Calculated properties

[LAK on r²SCAN geometries] In-Ga-Zn oxide (amorphous, 1:3:2 metal atomic ratio), Zn atom (neighbours O at 1.94, 1.94, 1.98 and 2.07 Å; nearest metal Ga at 2.97 Å; 2.38 Å from the defect) at interstitial H (charge +1; as a hydroxyl; nearest metals Zn at 2.4 Å, Zn at 2.5 Å, In at 2.6 Å, Zn at 2.7 Å and Zn at 3.0 Å) (remark: such values missed their lab check; a learned potential made the glass): quadrupole coupling C_Q of ⁶⁷Zn = -18.6 MHz, field-gradient asymmetry η = 0.77
[r²SCAN+rVV10 on rev-vdW-DF2 geometries] bare wurtzite ZnO(10-10), ordered monolayer of the phosphonic acid C18H39O3P (R-PO(OH)2 → RPO3H* + H*, R = octadecyl, H* on a surface anion), 2.98 molecules per nm², 1 per cell (remark: this kind of calculation missed its lab check; such changes were mostly too negative): change in work function on coating (the step in the vacuum level, with no band bending) = -0.48 eV
[detailed balance with unit sticking on rev-vdW-DF2] Hdmpd adsorbed on Ru(10-15), Hdmpd: 2,4-dimethyl-1,3-pentadiene (remark: this method missed its lab check on binding energies): log10 of the desorption rate constant in s⁻¹ (200 °C) = -15.3, log10 of the desorption rate constant in s⁻¹ (300 °C) = -9.4, log10 of the desorption rate constant in s⁻¹ (400 °C) = -5.2
[rev-vdW-DF2//r²SCAN+rVV10] Si(100) 2×1 with each dimer OH-capped on one atom and H-capped on the other, the OH-capped atoms all on the same side of the row, and 0.8 F per nm² substituted for OH, reaction OH(surface) + 1/2 F2(g) → F(surface) + 1/2 O2(g) + 1/2 H2(g), 1.18 nm² cell (remark: r2SCAN+rVV10 missed its lab check on metals): mean reaction energy (from zero up to this coverage) = -0.61 eV